r2SCAN meta-GGA run on Mn2GeS4 in Pnma finished: mean Bader atomic volume of manganese = 11.7 Å³, mean Bader atomic volume of germanium = 12.9 Å³, mean Bader atomic volume of sulfur = 26.3 Å³
r2SCAN meta-GGA run on Ba2PdCu3Sn4 in P-4m2 finished: V/N = 23.9 Å3/atom
r2SCAN meta-GGA run on ordered BaIn0.5Al3.5 in P-4m2 finished: unscreened Drude plasma frequency ħω_p = 3.83 eV, minimum unscreened plasma energy over polarizations = 1.87 eV, first (lowest) plasmon energy = 11.65 eV, solar absorptance of an opaque sample = 40 %, T_lum (film thickness 10 nm) = 13 %, width of the hyperbolic frequency range = 0.09 eV
r2SCAN + spin-orbit coupling run on Zr2ON2 in P1 finished: valence-band spin splitting = 10 meV, spin splitting of the conduction band = 0.00 meV
r2SCAN meta-GGA run on In5Sn4Bi in P4/mmm finished: number of 5s electrons per indium atom in filled states = 1.4, band center ε_5s − E_F of occupied In states = -4.39 eV, number of 5p electrons per indium atom in filled states = 1.6, band center ε_5p − E_F of occupied In states = -4.07 eV, number of 5s electrons per tin atom in filled states = 1.6, band center ε_5s − E_F of occupied Sn states = -6.48 eV
r2SCAN meta-GGA run on Co2FeAl in P4/mmm finished: σ_abs/V for a small spherical nanoparticle in water at λ = 400–700 nm = 13 μm²/μm³, σ_abs/V for a small spherical nanoparticle in water at λ = 700–1350 nm = 5.3 μm²/μm³
r2SCAN+U shifted to the HSE06 gap run on CsRb2MoF6 in P21/c finished: long-wavelength limit of the optical refractive index n_∞ = 1.51, electronic dielectric constant = 2.28, n(589 nm) = 1.52, long-wavelength refractive-index anisotropy = 0.005, birefringence value (Δn) at λ = 589 nm = 0.005, Abbe's number = 65
r2SCAN + spin-orbit coupling run on Sr2PaScSb4 in P2/m finished: valence-band spin splitting = 0.00 meV, spin-splitting coefficient α_VB = 0.00 eV Å, spin splitting of the conduction band = 0.00 meV, linear spin-splitting coefficient of the conduction band = 0.00 eV Å
HSE06 hybrid DFT run on CrHfNbO6 in P42nm finished: max abs(m) in Cr atomic spheres = 2.47 μ_B
r2SCAN meta-GGA run on Ti3Fe4Zn in P4/mmm finished: V/N = 13.5 Å3/atom
r2SCAN+rVV10 run on Ag2SnCl4 in I41/amd finished: average Bader charge of Ag = 0.62 e, average Bader charge of Sn = 1.36 e, average Bader charge of Cl = -0.65 e
r2SCAN+U run on Sr2FeAlO5 in Cmc21 finished: conduction-band effective mass = 6.00 mₑ
r2SCAN meta-GGA run on TiV5Sn2 in P-4m2 finished: Ti 3d partial density of states at the Fermi level per eV per Ti atom = 0.96, V 3d partial density of states at the Fermi level per eV per V atom = 0.53, Sn 5s partial density of states at the Fermi level per eV per Sn atom = 0.011, Sn 5p partial density of states at the Fermi level per eV per Sn atom = 0.12
r2SCAN meta-GGA run on Sr2ScIr4Ge3 in P-4m2 finished: bulk resistivity times mean free path along the axis where the product is largest = 28.5 ×10⁻¹⁶ Ω m²
r2SCAN meta-GGA run on Sc2HfAl9 in P4/mmm finished: bare plasma frequency ω_pl = 5.34 eV, Fermi velocity v_F (rms) = 7.79 ×10⁵ m/s, ρ_0 × λ = 15.6 ×10⁻¹⁶ Ω m², min. plasma freq. = 5.28 eV, Drude plasma energy (maximum over directions) = 5.37 eV, ρ × λ (best axis) = 14.9 ×10⁻¹⁶ Ω m²
HSE06 hybrid DFT run on Mn3SnBr8 in R-3m finished: theoretical VBM–CBM gap = 3.43 eV
r2SCAN meta-GGA run on Y2PdSn6 in Cmmm finished: absorptive part of the interband relative permittivity at 0.5 eV = 75, absorptive part of the interband relative permittivity at 0.75 eV = 49, absorptive part of the interband relative permittivity at 1 eV = 32, absorptive part of the interband relative permittivity at 1.25 eV = 32, absorptive part of the interband relative permittivity at 1.5 eV = 34, absorptive part of the interband relative permittivity at 2 eV = 21
r2SCAN meta-GGA run on Cu3Zn2Ga in Cmmm finished: absorptive part of the interband relative permittivity at 3 eV = 14, absorptive part of the interband relative permittivity at 5 eV = 5.9
r2SCAN meta-GGA run on Ba2Pd3PtGa4 in P-4m2 finished: number of 5p electrons per barium atom in filled states = 5.9, band center ε_5p − E_F of occupied Ba states = -13.38 eV, number of 4d electrons per palladium atom in filled states = 9.4, band center ε_4d − E_F of occupied Pd states = -3.22 eV, number of 5d electrons per platinum atom in filled states = 9.1, band center ε_5d − E_F of occupied Pt states = -3.38 eV
r2SCAN meta-GGA run on NaAlH3BP2O10 in C2/c finished: formation energy per atom = -2.28 eV atom⁻¹
r2SCAN+rVV10 run on NiVTe2 in Cmce finished: V/N = 21.9 Å3/atom
r2SCAN+U run on serrabrancaite (MnPO4·H2O) finished: incompressibility = 71 GPa
r2SCAN+rVV10 run on GeSF2 in Pnna finished: electron effective mass along a = 0.45 mₑ, electron mass parallel to the b-axis = 0.53 mₑ, electron effective mass along c = 0.70 mₑ
r2SCAN+rVV10 shifted to the HSE06 gap run on Rb3ErY2Se6 in C2/m finished: refractive index at 589 nm normal to the ab plane = 2.30, index of refraction for b-polarized light (589 nm) = 2.43, index of refraction along a at a wavelength of 589 nm = 2.43